Relaxed structures from a DFT study of the aqueous oxidation of the Si-Ge bond of SiF3-Ge(SiH3)3 (a cluster model of SiGe) by HO2⁻; 3 further explicit waters, multistep oxidation

They can include metastable forms and fragments. Learned potentials proposed many of the starting structures.

The reactants' complex (3 F, 1 Ge, 16 H, 5 O and 4 Si atoms, charge -1, singlet), relaxed in B3LYP-D4 in a continuum of water:
29
pbc="F F F"
F -0.124 -2.375 0.319
Si -1.17 -1.336 -0.321
F -2.018 -2.353 -1.274
F -2.304 -1.013 0.781
Ge -0.42 0.371 -1.785
Si -0.624 -0.54 -3.988
Si -1.936 2.197 -1.483
Si 1.825 0.98 -1.239
O 0.629 -0.333 2.517
O 0.129 0.168 1.243
O 2.365 1.52 3.254
O 2.546 -2.032 1.845
O -1.428 -1.526 3.675
H -0.119 0.444 -4.98
H 0.173 -1.788 -4.1
H -2.046 -0.844 -4.288
H -1.575 3.301 -2.408
H -3.326 1.757 -1.767
H -1.856 2.685 -0.083
H 1.847 2.119 -0.291
H 2.508 1.402 -2.492
H 2.557 -0.177 -0.672
H -0.394 0.947 1.499
H 1.844 2.255 3.609
H 1.685 0.828 2.987
H 1.809 -1.39 2.08
H 2.156 -2.595 1.161
H -0.647 -1.072 3.233
H -2.086 -1.599 2.969

The products' complex (3 F, 1 Ge, 16 H, 5 O and 4 Si atoms, charge -1, singlet), relaxed in B3LYP-D4 in a continuum of water:
29
pbc="F F F"
F 1.204 -1.385 3.142
Si 0.659 -1.436 1.591
F 2.21 -0.854 1.084
F -0.813 -2.069 2.146
Ge 0.642 1.303 0.036
Si 1.651 0.329 -1.914
Si -1.214 2.735 -0.479
Si 2.225 2.337 1.515
O -0.106 -0.096 0.987
O -1.034 -3.404 -1.313
O -2.78 -0.161 0.701
O 0.883 -2.827 0.68
O -2.41 -1.026 -1.878
H 1.317 1.125 -3.125
H 1.125 -1.048 -2.087
H 3.129 0.278 -1.778
H -1.965 3.1 0.749
H -2.139 2.106 -1.454
H -0.654 3.973 -1.084
H 1.931 1.904 2.906
H 2.115 3.819 1.446
H 3.615 1.954 1.163
H -0.388 -3.194 -0.607
H -3.178 -0.863 1.237
H -2.598 -0.682 -0.97
H 1.722 -2.836 0.196
H -1.812 -0.191 0.918
H -1.475 -2.55 -1.518
H -1.86 -0.344 -2.291

An intermediate (3 F, 1 Ge, 16 H, 5 O and 4 Si atoms, charge -1, singlet), relaxed in B3LYP-D4 in a continuum of water:
29
pbc="F F F"
F 0.358 1.322 3.103
Si 0.147 1.68 1.514
F -1.004 2.877 1.894
F 1.232 2.846 1.093
Ge -1.509 0.591 0.131
Si -1.755 1.749 -1.943
Si -3.616 0.757 1.251
Si -1.058 -1.708 -0.328
O 2.557 0.379 1.53
O 1.203 0.385 0.956
O 2.136 0.42 -1.615
O 2.943 -2.278 1.221
O 3.007 -2.168 -1.514
H -2.908 1.223 -2.724
H -0.533 1.598 -2.78
H -1.979 3.201 -1.712
H -4.131 2.152 1.215
H -4.636 -0.122 0.616
H -3.492 0.35 2.677
H -0.628 -2.418 0.906
H 0.01 -1.863 -1.348
H -2.276 -2.394 -0.842
H 1.419 0.58 -2.247
H 1.707 0.463 -0.726
H 2.67 -1.243 -1.633
H 2.743 -0.598 1.487
H 2.126 -2.727 1.486
H 2.318 -2.732 -1.898
H 2.947 -2.32 0.23

An intermediate (3 F, 1 Ge, 16 H, 5 O and 4 Si atoms, charge -1, singlet), relaxed in B3LYP-D4 in a continuum of water:
29
pbc="F F F"
F -1.481 2.048 -0.054
Si 0.112 1.78 -0.306
F 0.582 2.397 -1.748
F 0.557 3.181 0.513
Ge 1.382 0.367 1.133
Si 1.875 -1.797 0.266
Si 0.11 0.116 3.14
Si 3.38 1.544 1.726
O -0.907 -0.82 -0.538
O -0.368 0.251 -1.367
O -3.516 -0.596 -0.868
O -2.338 0.603 -3.014
O -0.923 -2.878 -2.2
H 0.927 -2.821 0.77
H 1.895 -1.812 -1.217
H 3.235 -2.203 0.725
H -1.117 -0.683 2.888
H 0.908 -0.576 4.187
H -0.297 1.444 3.672
H 4.094 2.035 0.517
H 3.078 2.718 2.589
H 4.31 0.655 2.473
H -1.076 0.416 -2.085
H -3.888 0.034 -0.233
H -2.54 -0.675 -0.629
H -2.976 0.192 -2.377
H -2.317 0.009 -3.781
H -1.797 -2.833 -2.612
H -0.902 -2.096 -1.568

An intermediate (3 F, 1 Ge, 16 H, 5 O and 4 Si atoms, charge -1, singlet), relaxed in B3LYP-D4 in a continuum of water:
29
pbc="F F F"
F 0.085 -1.755 2.8
Si 0.228 -0.422 1.754
F -0.43 0.618 2.912
F 1.813 -0.142 2.277
Ge 0.364 1.318 0.025
Si 1.756 3.103 0.801
Si 1.345 0.635 -2.042
Si -1.716 2.36 -0.516
O -2.189 -1.844 1.606
O -1.327 -0.819 0.979
O 1.123 -1.707 0.499
O -0.273 -3.553 -0.752
O -2.007 -1.609 -1.515
H 3.171 2.662 0.959
H 1.303 3.603 2.129
H 1.767 4.273 -0.123
H 0.556 -0.449 -2.692
H 1.443 1.748 -3.029
H 2.725 0.114 -1.838
H -1.547 3.612 -1.31
H -2.459 2.731 0.721
H -2.602 1.462 -1.307
H -0.939 -2.953 -1.176
H 0.584 -2.433 0.051
H -1.577 -2.25 2.253
H 1.907 -2.131 0.885
H 0.242 -3.927 -1.483
H -1.742 -1.181 -0.663
H -1.603 -1.063 -2.206
